According to r²SCAN, Ca3Cr2O7 in Cmc21 has a net magnetic moment of 0.00 μB per atom.